LAK on r2SCAN geometries run on melt-quenched amorphous InGaZnO4 (quench rate 270 K/ps), O atom (bonded to 2 In and 1 Zn; 3.89 Å from the defect) at interstitial H (charge +1; as a hydroxyl; nearest metals Zn at 2.2 Å, Ga at 2.4 Å, Zn at 2.6 Å, Zn at 2.7 Å and In at 2.7 Å) (remark: such values missed their lab check; a learned potential made the glass) finished: ¹⁷O C_Q = 4.58 MHz